| compound | space group | functional | lowest optical-branch frequency at the BZ center (negative for an imaginary mode) [1/cm] |
|---|---|---|---|
| HfTi₅In₆ intermetallic | Immm, #71 | SevenNet-l3i5 (machine-learned potential) | 67.65 |
| Pd₄Cu₅ intermetallic | I4/mmm, #139 | EAM (force field) | 105.4 |
| RuCoNi2 | R-3m | DFT-PBEsol | 109.6 |
| LaIr₂Al₂ intermetallic | P4/nmm, #129 | PET-OMat-S (machine-learned potential) | 41.84 |
| tungsten platinum germanide WPt₂Ge₃ | Pmc2₁, #26 | PET-OMAD-S (machine-learned potential) | 63.32 |
| AgCu9 | C2/m | DFT-PBEsol | 81.70 |
| Hf₃Rh₂PdGaAl₂ | Amm2, #38 | PET-MAD-S 1.6 (machine-learned potential) | 97.37 |
| CdHg2Zn2Te5 | I-4m2 | DFT-PBEsol | 19.67 |
| Cr₈Ru₅ intermetallic | R3̄m, #166 | DFT-PBEsol | 96.60 |
| barium magnesium oxide BaMgO₂ | Pnma, #62 | DFT-PBEsol | 18.16 |
| K2PtSb2 | Cmcm | DFT-PBEsol | -29.61 |
| Ti₂VSi₂Ge | Cmmm, #65 | DFT-PBEsol | 59.05 |
| HfZrBi intermetallic | I4mm, #107 | MACE-MPA-0 (machine-learned potential) | 96.10 |
| titanium silicide Ti₈Si | I4/mmm, #139 | PET-OMat-S (machine-learned potential) | 126.7 |
| Cr₃Co intermetallic | Cmcm, #63 | MEAM (force field) | 90.07 |
| YPt₂Al intermetallic | R3̄m, #166 | DFT-PBEsol | 111.1 |
| palladium tin selenide PdSnSe₂ | R3̄m, #166 | PET-OMat-S (machine-learned potential) | 77.21 |
| Cu2AlBSe4 | I-4 | PET-MAD-S 1.6 (machine-learned potential) | 68.49 |
| AgSeO₃ | P2₁/m, #11 | rVV10 | 29.41 |
| V₂RhPd₂ intermetallic | I4/mmm, #139 | PET-OMat-S (machine-learned potential) | 93.09 |
| aluminum molybdenum oxide Al₂MoO₆ | P4₂/mnm, #136 | PET-MAD-S 1.6 (machine-learned potential) | 73.34 |
| Rh3Co7 | Amm2 | SevenNet-l3i5 (machine-learned potential) | 83.28 |
| CaTi2Ir3 | P4/mmm | DFT-PBEsol | 64.55 |
| In₂AlN₂As | Imm2, #44 | SevenNet-0 (machine-learned potential) | 76.70 |
| Cu₂ZnSiS₃Se | Cm, #8 | DFT-PBEsol | 74.99 |
| FePtCu₂ intermetallic | I4̄m2, #119 | EAM (force field) | 146.1 |
| ordered W₀.₂Mo₀.₈S₂ | Cm, #8 | rVV10 | 68.12 |
| PtAuGa2 | Pmc21 | DFT-PBEsol | 54.07 |
| Fe₂Pt₂Ni₅ intermetallic | C2/m, #12 | DFT-r2SCAN | 71.28 |
| Hg5SeTe4 | Cm | Stillinger-Weber (force field) | 21.89 |
| Ti₄AlSiC₂ | P6̄m2, #187 | PET-OMat-S (machine-learned potential) | 103.9 |
| WMo4Si3 | I4/mcm | DFT-PBEsol | 118.7 |